With r2SCAN+rVV10 shifted to the HSE06 gap, we obtain for C3H4N4 in No. 14 an energy at which direct absorption first reaches 1 per micrometre of 3.64 eV, a computed offset of the absorption onset above the band gap of 0.11 eV, an energy at which direct absorption first reaches 10 per micrometre of 3.99 eV, a coefficient of direct absorption for 589 nm light of 0.00 per μm and a maximum theoretical PV efficiency for a 0.5-micrometer-thick absorber (direct absorption only) of 0.8 %. With r²SCAN, we obtain for PdHgKF6 in No. 5 an effective density of states for holes at T = 300 K of 1.9e+21 per cm³, a separation of the two highest valence bands in the VBM spin channel of 1.06 eV and an absolute VBM↑–VBM↓ separation of 0.93 eV. Calculations on CoZnP2O7 in No. 5 with r2SCAN+U shifted to the HSE06 gap yield an energy at which direct absorption first reaches 1 per micrometre of 5.00 eV, a computed offset of the absorption onset above the band gap of 0.04 eV, an energy at which direct absorption first reaches 10 per micrometre of 7.02 eV, a coefficient of direct absorption for 589 nm light of 0.00 per μm and a maximum theoretical PV efficiency for a 0.5-micrometer-thick absorber (direct absorption only) of 0.0 %. Calculations on IrNi8Y3 in No. 166 with r²SCAN yield a magnetic moment of 0.19 μ_B/atom. Calculations on NbNiPd in Cmcm with r²SCAN yield an unscreened free-carrier plasma energy ħω_p of 4.77 eV, an unscreened plasma energy (minimum over polarisation directions) of 3.47 eV, a ħω of the lowest plasmon of 11.20 eV, a solar absorptance of an opaque sample of 40 %, a visible light transmittance of a 10 nm film of 16 % and a width of the hyperbolic frequency range of 0.00 eV. Calculations on UNa4S5 in No. 87 with r2SCAN shifted to the HSE06 gap + spin-orbit coupling yield a computed offset of the absorption onset above the band gap of 0.14 eV, an energy at which direct absorption first reaches 10 per micrometre of 2.07 eV, a coefficient of direct absorption for 589 nm light of 12 per μm and a maximum theoretical PV efficiency for a 0.5-micrometer-thick absorber (direct absorption only) of 21.0 %. Calculations on Ga6Ni6La in No. 71 with r²SCAN yield an electron occupation of the 4s subshell per gallium atom of 1.2, an occupied Ga 4s band center relative to the Fermi level of -6.66 eV, an electron occupation of the 4p subshell per gallium atom of 2.2 and an occupied Ga 4p band center relative to the Fermi level of -3.94 eV. Calculations on pyrite-type NiAs2 with r²SCAN yield an optical absorption per unit volume of a small spherical particle in water between 400 and 700 nm of 7.4 μm²/μm³ and an optical absorption per unit volume of a small spherical particle in water between 700 and 1350 nm of 2.2 μm²/μm³.